First-principles data

[r²SCAN+D3(BJ)] CaTlTeI, substitutional Se impurity at the I site in a sheet, site fraction 1/9: substitution energy E_sub = 2.1 eV
[DFT-r2SCAN] Rb2FeSe2O6 (space group R-3m, rhombohedral), substitutional Cu impurity at the Fe site, site fraction 1/4: substitution energy E_sub = 1.1 eV
[DFT (LDA)] L12 TaCo3 (space group Pm-3m), Cu substituting for Co, 1 in 24 (remark: doubtful: it includes the strain energy of another functional's geometry): substitution energy E_sub = 0.6 eV
[TM] γ-Mg2GeO4, substitutional Ag impurity at the Mg site, site fraction 1/16 (remark: doubtful: it includes the strain energy of another functional's geometry): substitution energy E_sub = 6.9 eV